Calculated properties

[ωB97M-V//ωB97X-D3(BJ)] the gas-phase dissociation SnF2Cl2⁺ → SnF2Cl⁺ + Cl (remark: not checked against measurements): dissociation energy at 0 K = 1.12 eV
[ωB97M-V//ωB97X-D3(BJ)] breakup of the free diatomic anion RhO⁻ into Rh⁻ and a neutral oxygen atom (remark: not checked against measurements; unsure, as CCSD(T) disagrees; may be wrong, to judge by measurements; an atom's spin-orbit lowering may be too small): dissociation energy at 0 K = 4.24 eV
[ωB97M-V//ωB97X-D3(BJ)] H loss from AlHFCl⁺ to give AlFCl⁺ in the gas phase (remark: not checked against measurements): dissociation energy at 0 K = 0.30 eV
[ωB97M-V//ωB97X-D3(BJ)] gas-phase elimination of an atomic fluorine anion from CFBr2⁻ to leave CBr2 (remark: not checked against measurements): dissociation energy at 0 K = 3.25 eV